Calculated properties

Ti1 W6 (Fmmm, #69), (001) plane strained biaxially by +1.2% by PBEsol => average DOS within approximately ±0.2 eV of the Fermi level 0.598 states/eV per atom, strain-induced change in total energy 6.704 meV atom⁻¹, mean in-plane stress σ∥ (positive = tensile) 5.663 GPa
SrCaMn2Bi4 (P4mm) by rSCAN (remark: not the ground state; doubtful) => average DOS within approximately ±0.2 eV of the Fermi level 0.531 states/eV per atom
As2 Cr3 Si4 (C222, #21) by PBEsol => average DOS within approximately ±0.2 eV of the Fermi level 0.619 states/eV per atom, electron spin polarization in an energy window around EF 38.17 %, maximum site-projected spin moment 0.922 μB
TaPtS4 (P2/m) by PBE+D3(BJ) => average DOS within approximately ±0.2 eV of the Fermi level 0.588 states/eV per atom
PtIr3SiGe3 (Pm) by r2SCAN => average DOS within approximately ±0.2 eV of the Fermi level 0.314 states/eV per atom
Ag1 In1 (P-6m2, #187), ε_[11-20] = +2.25%, uniaxial by LDA+SOC => average DOS within approximately ±0.2 eV of the Fermi level 0.320 states/eV per atom, mean carrier speed at the Fermi energy 10.72 10⁵ m/s
Li1 Mg1 Pt4 (P-6, #174) by optB88-vdW => average DOS within approximately ±0.2 eV of the Fermi level 0.463 states/eV per atom
ordered NiGe0.25Si0.75 (Pm, #6), ε_[001] = -0.75%, uniaxial by r2SCAN+rVV10 => average DOS within approximately ±0.2 eV of the Fermi level 0.244 states/eV per atom
HfZrTiN3 (P3m1) by PW91 => average DOS within approximately ±0.2 eV of the Fermi level 0.353 states/eV per atom
B1 C2 Tl2 (I4/mmm, #139) by optB88-vdW => average DOS within approximately ±0.2 eV of the Fermi level 0.289 states/eV per atom
fluorite-type CoSi2 (Fm-3m), at 12 GPa by PW91 => average DOS within approximately ±0.2 eV of the Fermi level 0.326 states/eV per atom, mean carrier speed at the Fermi energy 7.750 10⁵ m/s
Cd1 N2 Si1 (P-6m2, #187) by PBE => average DOS within approximately ±0.2 eV of the Fermi level 0.463 states/eV per atom, mean carrier speed at the Fermi energy 3.908 10⁵ m/s
Mo1 S4 Zr1, 2D sheet by PBE => average DOS within approximately ±0.2 eV of the Fermi level 0.607 states/eV per atom
ordered Ta0.5Nb0.5C (P-6m2, #187), (0001) plane strained biaxially by +0.75% by WC => average DOS within approximately ±0.2 eV of the Fermi level 0.842 states/eV per atom, strain-induced change in total energy 2.152 meV atom⁻¹, mean in-plane stress σ∥ (positive = tensile) 4.636 GPa
rock-salt HfN (Fm-3m) by LDA => average DOS within approximately ±0.2 eV of the Fermi level 0.293 states/eV per atom, mean carrier speed at the Fermi energy 11.24 10⁵ m/s
Ba1 N3 Sn1 (Pm-3m, #221), at 6 gigapascals by LDA => average DOS within approximately ±0.2 eV of the Fermi level 0.980 states/eV per atom
NiSi (Pmmn), -4.5% uniaxial strain along [001] by PBEsol => average DOS within approximately ±0.2 eV of the Fermi level 0.269 states/eV per atom, mean carrier speed at the Fermi energy 5.896 10⁵ m/s, strain-induced change in total energy 31.36 meV atom⁻¹, axial stress under uniaxial loading (tensile positive) -20.77 GPa
B2 Co1 Hf1 (I-4m2, #119) by LDA => average DOS within approximately ±0.2 eV of the Fermi level 0.695 states/eV per atom
TaMoS2Te2 (P3m1) by LDA => average DOS within approximately ±0.2 eV of the Fermi level 0.625 states/eV per atom
As1 Bi1 W1 (Pmn2_1, #31) by PW91 => average DOS within approximately ±0.2 eV of the Fermi level 0.547 states/eV per atom
ordered CoGa0.5Al0.5 (P4/mmm, #123), (100) plane strained biaxially by +0.8% by WC => average DOS within approximately ±0.2 eV of the Fermi level 0.545 states/eV per atom, mean carrier speed at the Fermi energy 2.535 10⁵ m/s
Ga2 N1 P1 (P3m1, #156), (0001) plane strained biaxially by -4.5% by LDA => average DOS within approximately ±0.2 eV of the Fermi level 0.101 states/eV per atom
ordered Ta0.75Nb0.25C (C2/m, #12), ε_[001] = +1%, uniaxial by PBE => average DOS within approximately ±0.2 eV of the Fermi level 0.340 states/eV per atom, strain-induced change in total energy 1.616 meV atom⁻¹, axial stress under uniaxial loading (tensile positive) 4.678 GPa
NiAs-type MoN (P63/mmc) by vdW-DF-C09 => average DOS within approximately ±0.2 eV of the Fermi level 0.811 states/eV per atom